Crystal	Symmetry	System	Theory	Remark	Highest zone-center phonon frequency [cm⁻¹]
Pd$_{2}$HgMgO$_{4}$	C2/m, #12	-	MACE-MPA-0 (machine-learned potential)	without LO-TO splitting	554
V$_{3}$WSi$_{8}$	Immm, #71	-	MACE-MPA-0 (machine-learned potential)	without LO-TO splitting	378
PbSiS4	P-4m2	-	LDA	without LO-TO splitting	552
ZrTa	Cmmm, #65	-	EAM (force field)	without LO-TO splitting	195
Mn$_{2}$Pd$_{3}$Ni$_{3}$	P$\bar{4}$m2, #115	-	MACE-MPA-0 (machine-learned potential)	without LO-TO splitting	230
Ti2SiGeO8	Imm2	-	SevenNet-0+D3(BJ) (machine-learned potential)	without LO-TO splitting	836
anti-K2NiF4-type Ca$_{4}$Bi$_{2}$O	-	-	PBEsol	without LO-TO splitting	313
FePtNi6	P4/mmm	-	EAM (force field)	without LO-TO splitting	308
Cd$_{2}$TeSe	P$\bar{4}$m2, #115	ε$_{biax}$ = -4.5% in the (001) plane, all other strains zero	bond-order (force field)	without LO-TO splitting	244
IrCu$_{3}$Al$_{8}$	C2, #5	-	MACE-MPA-0 (machine-learned potential)	without LO-TO splitting	331
Na$_{2}$Pt	P6$_{3}$/mmc, #194	-	MACE-MPA-0 (machine-learned potential)	without LO-TO splitting	216
CuZnNI	R3m	-	PET-OMat-S (machine-learned potential)	without LO-TO splitting	320
Au$_{2}$Cl$_{3}$	R$\bar{3}$c, #167	-	SevenNet-l3i5 (machine-learned potential)	without LO-TO splitting	204
MgZn$_{2}$O$_{3}$	P3m1, #156	ε$_{biax}$ = -3% in the (0001) plane, all other strains zero	PBEsol	without LO-TO splitting	674
ZrVCN	P4/mmm, #123	-	MACE-MPA-0 (machine-learned potential)	without LO-TO splitting	533
Ti$_{2}$Si$_{3}$C$_{5}$	P3m1, #156	ε_[0001] = +1%, uniaxial	PBEsol	without LO-TO splitting	840